Calculated properties

1. KTaO3/BiAlO3 heterojunction, coherently strained to (001)-oriented Ba0.5Pb0.5GeO3: a dielectric-dependent hybrid + SOC VBO (first layer − the second layer) -0.523 eV, calculated energy gap of the first layer 3.871 eV, calculated energy gap of the second layer 2.863 eV
2. tetragonal HfSiS (001) deposited on tetragonal Ti2N (111): r2SCAN+rVV10 ideal work of separation 2.11 J m⁻², shortest nearest-neighbour distance across the interface 2.34 angstrom, ΔΦ (film relative to the substrate) 0.34 eV
3. substitutional Se on the N site at the Pt(311)/GaN(10-10) interface, 2.02×10¹⁴ per cm²: HSE (remark: a lone dopant may differ; an idealized interface; the same calculation in r2SCAN failed its lab check on Si and Ge) ΔφBn, doped minus clean interface -0.63 eV
4. C2/m Ca3V2O8(100) on C2/c Ta2O5(100): r2SCAN+rVV10 ideal work of separation 1.10 J m⁻², shortest nearest-neighbour distance across the interface 1.98 angstrom, interface dipole -0.84 eV
5. HfO2–largely disordered LuTi interface, interfacial oxygen 2 nm⁻²: r²SCAN (remark: a learned potential made the glass; this method failed its lab check) Φm,eff 3.346 eV
6. hexagonal AlN (11-20) deposited on face-centered cubic Pd (111): r2SCAN+rVV10 (remark: this method missed its lab check) out-of-plane static dielectric constant of the film 7.86
7. MoSeS on WTeS: r2SCAN+rVV10 with HSE06 band edges (remark: this method failed a lab check: barrier for holes) VBO (bottom layer − the top layer) 0.253 eV
8. D03 LaMg3 (100) deposited on cubic HfN (100): r2SCAN+rVV10 ideal work of separation 1.80 J m⁻², shortest nearest-neighbour distance across the interface 2.25 angstrom, ΔΦ (film relative to the substrate) 1.08 eV